According to r2SCAN+rVV10, ZnO(10-10) covered by Ti<sub>6</sub>O(10-10) has a minimum interfacial distance of 1.89 Å and a potential step due to the interface dipole of -0.86 eV.

At the r2SCAN+rVV10 level, Ba<sub>2</sub>ZrS<sub>4</sub>(001) covered by Rh(111) shows a minimum interfacial distance of 2.27 Å and a potential step due to the interface dipole of 2.45 eV.

At the r2SCAN+rVV10 level, R-3m Ti5Al2C3(0001) on P42/mnm TiO2(101) shows a minimum interfacial distance of 1.93 Å and a potential step due to the interface dipole of 0.18 eV.

According to r2SCAN+rVV10, Mg<sub>2</sub>Si(111) covered by Sb(0001) has a minimum interfacial distance of 2.90 Å and a potential step due to the interface dipole of 1.22 eV.

At the r2SCAN+rVV10 level, AlP(110) covered by Co<sub>2</sub>FeSi(110) shows a minimum interfacial distance of 2.28 Å and a potential step due to the interface dipole of 0.83 eV.

According to r2SCAN+rVV10, BaAu<sub>2</sub>P<sub>4</sub>(001) covered by NbB(001) has a minimum interfacial distance of 1.98 Å.

According to r2SCAN+rVV10, MgH<sub>2</sub>(100) covered by TiGa<sub>3</sub>(112) has a minimum interfacial distance of 1.76 Å and a potential step due to the interface dipole of 0.50 eV.

According to r2SCAN+rVV10, I4/mmm ZrH2(101) on P-3m1 HfSe2(0001) has a minimum interfacial distance of 2.54 Å and a potential step due to the interface dipole of -1.19 eV.